Simulation summary

[RPBE] copper diffusion along the Σ5 (210)[001] symmetric tilt grain boundary in fcc rhodium (remark: the same calculation in r2SCAN missed its lab check): energy penalty for substitutional occupancy by Cu relative to its most stable state there = 0.00 eV, substitutional copper–rhodium vacancy pair energy relative to the most stable copper state there = 1.02 eV, E(Cu interstitial or interstitialcy) − E(most stable Cu state there) = 0.33 eV